DFT results

At the r2SCAN ΔSCF on r2SCAN+rVV10 geometries level, an F atom (bonded to Si, and to Al of the surface; F-Si 1.89 Å, F-surface Al 1.76 Å) of intact adsorbed SiF4 on clean α-Al2O3(0001) (coverage 0.73 per nm²) (remark: its lab check passed, but had no case like this; partly dissociated, with a bond stretched by over 18%; a bond of the surface opens) shows a F 1s core-level binding energy (CLBE, from the surface's pre-adsorption vacuum level, aligned to one measured peak) of 692.15 eV.
According to r2SCAN+rVV10, a C atom (bonded to 3 H and C; one of 3 alike) of intact adsorbed AlEt3 on amorphous SiO2 with 4.1 Si-CH3 per nm² (coverage 0.69 per nm²) (remark: one small patch, and a learned potential made the glass; at best metastable, as a reacted form is lower) has a C-H bond length (min) of 1.09 Å, a longest C-H bond distance of 1.10 Å, a C-C bond distance of 1.53 Å and a Δz above the uppermost heavy atom of the adsorbate-free surface of 0.5 Å.
According to DFT-LDA, CaO in the rock-salt structure (stress-free, space group Fm-3m, pseudocubic axes a ≤ b ≤ c, single domain at 0 K and fixed strain) (remark: this method missed its lab check) has an a-axis static dielectric constant of 14.9, a zero-frequency dielectric constant for E ∥ b of 14.9 and a static dielectric constant along c of 14.9.
At the a collision-limit estimate on ωB97M(2)//PBE0-D3(BJ) level, the gas-phase reaction In(tBu)Cl2 → InCl2 + tBu (remark: not checked against measurements) shows a log10 of an upper bound on the high-pressure rate constant in s⁻¹ at 200 °C of -5.7, a log10 of an upper bound on the high-pressure rate constant in s⁻¹ at 300 °C of -1.3 and a log10 of an upper bound on the high-pressure rate constant in s⁻¹ at 400 °C of 1.8.